According to r²SCAN+U, rhombohedral Ca1 Fe1 O12 P3 Sn1 [R3c, rhombohedral] has an electron density-of-states effective mass of 32 m_0, an effective conduction band density of states (300 K) of 4.5e+21 per cm³, an energy difference from the first conduction band to the next with the same spin of 0.02 eV, a hole effective mass of 2.3 m_0, a hole density-of-states effective mass of 2.6 m_0 and a hole effective density of states (Nv) at 300 K of 1.1e+20 per cm³.